First-principles data

We ran ωB97M-V//ωB97X-D3(BJ) on the fragmentation pathway [ZrH₃]⁺ → ZrH₂ + [H]⁺ (gas phase) (remark: not checked against measurements) and found that its dissociation energy at 0 K is 9.17 eV.
We ran ωB97M-V//ωB97X-D3(BJ) on the gas-phase dissociation TeH(tBu)⁻ (in loosely held pieces) → TeH + tBu⁻ (remark: not checked against measurements) and found that its dissociation energy at 0 K is 2.33 eV.